First-principles data

crystal; space group; theory; remark; mixing energy relative to La3GaBr3 and Bi3GaBr3 in the Pm-3m structure [meV atom⁻¹]
La2BiGaBr3; P4/mmm; DFT-PBE; doubtful: the cell and its end members may not have kept one structure; 26.62